rev-vdW-DF2 gives CCHNHC adsorbed on Ni(111) a nearest-neighbour C_ads–Ni_surf distance of 1.86 Å, a d(C–C) in the adsorbate of 1.39 Å, a length of the C–H bond in the adsorbed state of 1.09 Å, a longest C-N bond length in the adsorbate of 1.38 Å and a length of the N–H bond in the adsorbed state of 1.02 Å.